Simulation summary

GaB3P4 (P-43m, No. 215) | DFT (r2SCAN) (remark: doubtful: it includes the strain energy of another functional's geometry) | energy of mixing from GaP and BP in the F-43m structure 224.9 meV/atom